(1 0 0) WTi$_{5}$C$_{6}$ surface [C2/m], slab thickness = 12.8 Å | DFT (r2SCAN) | work function: 4.0 eV
(10-10) WN surface [P6$_{3}$mc], slab thickness = 10.0 Å | DFT-PBEsol | work function: 4.9 eV; vs measured: WN (phase not stated): work function = 5 eV (capacitor top electrode material)